PBE run on MgZnF4 (I4_1md) finished: energy relative to the composition-weighted average of MgF2 and ZnF2 in their P42/mnm forms = 1.495 meV/atom
PBE+D3(BJ) run on MgZn3F8 (Immm) (remark: doubtful: it includes the strain energy of another functional's geometry) finished: energy relative to the composition-weighted average of MgF2 and ZnF2 in their P42/mnm forms = 4.811 meV/atom